Computed values

Calculations on BaSn<sub>2</sub>PAs (space group P4mm) (using the BaZn<sub>2</sub>PAs cell parameters) with BLYP yield an electronic density of states near the Fermi level (within about 0.2 eV) of 0.805 states/eV per atom.